We ran DFT-PBE on the hexagonal CoRh (11-20) surface (P-6m2) (d_slab = 5.3 Å) and found that its E_surf is 2.3 J/m^2.
When the L12 MnPt3 (111) surface (d_slab = 9.1 Å) is calculated with RPBE (remark: doubtful: it includes the strain energy of another functional's geometry), the E_surf is 1.4 J/m^2.
We ran DFT-PBE on the monoclinic Al2CuTi3 (001) surface (P2/m) (d_slab = 20.4 Å) and found that its E_surf is 1.8 J/m^2.
We ran DFT-r2SCAN on the orthorhombic PtZrSi2 (100) surface (Pmn21) (d_slab = 4.1 Å) (remark: doubtful: it includes the strain energy of another functional's geometry) and found that its E_surf is 1.3 J/m^2.